Q: What does DFT-r2SCAN give for Be23Si5N22 [Pm]?
A: The energy above the lowest-energy combination of other phases is 40 meV/atom and the cohesive energy per atom is 5.57 eV atom⁻¹.

Q: What does DFT-r2SCAN give for PtNi₂Fe₄ [P4/mmm]?
A: The energy above the lowest-energy combination of other phases is 19 meV/atom.

Q: What does DFT-r2SCAN give for Mn₂BaN₂ [I4/mmm]?
A: The energy above the lowest-energy combination of other phases is 12 meV/atom.

Task: estimate the DFT-r2SCAN result for AlSi3N5 [P21/m].
Answer: energy above the lowest-energy combination of other phases 58 meV/atom

Task: estimate the DFT-r2SCAN result for KFe4Sb12 [Im-3] (remark: with spin-orbit coupling).
Answer: energy above the lowest-energy combination of other phases 41 meV/atom

Q: What does DFT-r2SCAN give for Pd₄Nb₃C₃ [P4/nmm]?
A: The energy above the lowest-energy combination of other phases is 100 meV/atom and the electronic density of states at the Fermi level N(EF) is 0.54 per eV per atom.

Task: estimate the DFT-r2SCAN result for ScSrO [P2/m].
Answer: energy above the lowest-energy combination of other phases 52 meV/atom, cohesive energy per atom 4.98 eV atom⁻¹ and electronic density of states at the Fermi level N(EF) 0.37 per eV per atom

Q: What does DFT-r2SCAN give for Mn₃Ti₃Ge₂Si [P6̄2m]?
A: The energy above the lowest-energy combination of other phases is -16 meV/atom.

Q: What does r2SCAN+rVV10 give for MoPtO₅ [P1̄]?
A: The energy above the lowest-energy combination of other phases is 22 meV/atom.

Task: estimate the r2SCAN+rVV10 result for PtBeSe₃ [P3m1].
Answer: energy above the lowest-energy combination of other phases 16 meV/atom and electronic density of states at the Fermi level N(EF) 0.09 per eV per atom

Q: What does r2SCAN+rVV10 give for K₂SiC₂₃NPF₁₂ [P1]?
A: The energy above the lowest-energy combination of other phases is 35 meV/atom.

Q: What does DFT-r2SCAN give for Rh₃Te₈ [R3̄]?
A: The energy above the lowest-energy combination of other phases is -3 meV/atom.

Q: What does DFT-r2SCAN give for Zn₄Ge₅As₆Te [F4̄3m]?
A: The energy above the lowest-energy combination of other phases is 39 meV/atom and the electronic density of states at the Fermi level N(EF) is 0.01 per eV per atom.

Q: What does r2SCAN+U give for MoInZnO₄ [Imma]?
A: The energy above the lowest-energy combination of other phases is 26 meV/atom.

Q: What does r2SCAN+rVV10 give for MnFeSe2I [C2/m]?
A: The energy above the lowest-energy combination of other phases is 75 meV/atom and the cohesive energy per atom is 3.60 eV atom⁻¹.

Task: estimate the DFT-r2SCAN result for Cs5CI4 [P-1].
Answer: energy above the lowest-energy combination of other phases 61 meV/atom